DFT results

We ran PET-MAD-S 1.6 (machine-learned potential) on Fr$_4$ZnP$_2$ (#166) and found that its bulk elastic modulus is 17 GPa. When Mg$_4$PtPdGe$_2$ (#187) is calculated with PET-OMat-S (machine-learned potential), the bulk elastic modulus is 82 GPa. When Cs$_2$CaCdBi$_2$ (#115) is calculated with PET-OMAD-S (machine-learned potential), the bulk elastic modulus is 16 GPa. When Ta$_{10}$MoW (#12) is calculated with EAM (force field), the bulk elastic modulus is 207 GPa. We ran PET-OMAD-S (machine-learned potential) on Rb$_2$LaBiTeS$_3$ (#6) and found that its bulk elastic modulus is 30 GPa. When scandium sesquiselenide (#166) is calculated with PET-OMat-S+D3(BJ) (machine-learned potential), the bulk elastic modulus is 39 GPa. We ran PET-OMAD-S (machine-learned potential) on Ag$_3$Ga (#221) and found that its bulk elastic modulus is 99 GPa. We ran rVV10 on MoVS$_3$Se (#156) and found that its bulk elastic modulus is 53 GPa. We ran PBEsol on Lu$_3$SeS$_2$ (#164) and found that its bulk elastic modulus is 104 GPa. We ran MACE-MPA-0+D3(BJ) (machine-learned potential) on ZnSiO3 (Amm2) and found that its bulk elastic modulus is 104 GPa. Experiment gives ZnSiO3 (ilmenite) a bulk modulus of 216 GPa (K' assumed 4, static compression XRD). We ran PET-MAD-S 1.6 (machine-learned potential) on Zn5CdTe5Se (Cm) and found that its bulk elastic modulus is 46 GPa. We ran PBEsol on LiPbP (P4/nmm) and found that its bulk elastic modulus is 52 GPa. We ran PBEsol on Ga$_3$As$_2$Sb (#156) and found that its bulk elastic modulus is 61 GPa. When CdHgZn$_4$S$_6$ (#156) is calculated with Stillinger-Weber (force field), the bulk elastic modulus is 83 GPa. When PdNiCuIn (#119) is calculated with PBEsol, the bulk elastic modulus is 164 GPa. We ran PET-OMat-S+D3(BJ) (machine-learned potential) on In$_3$Al$_2$As$_3$Bi$_2$ (#160) and found that its bulk elastic modulus is 48 GPa. We ran r2SCAN on InAlTe$_2$ (#140) and found that its bulk elastic modulus is 17 GPa. We ran PET-OMAD-S (machine-learned potential) on InGa$_2$Sb$_3$ (#119) and found that its bulk elastic modulus is 45 GPa. When NaMg$_2$AlTe$_4$ (#121) is calculated with PET-MAD-S 1.6 (machine-learned potential), the bulk elastic modulus is 32 GPa. We ran PBEsol on AuAsO$_4$ (#82) and found that its bulk elastic modulus is 51 GPa. When CaNi$_4$S$_2$O$_6$ (#164) is calculated with PBEsol, the bulk elastic modulus is 70 GPa. When In$_4$P$_2$AsSb (#156) is calculated with vdW-DF2, the bulk elastic modulus is 38 GPa. We ran LDA on Mg$_2$HgCd$_3$S$_3$Te$_3$ (#157) and found that its bulk elastic modulus is 51 GPa. We ran PET-OMat-S (machine-learned potential) on AlMo$_5$ (#65) and found that its bulk elastic modulus is 210 GPa.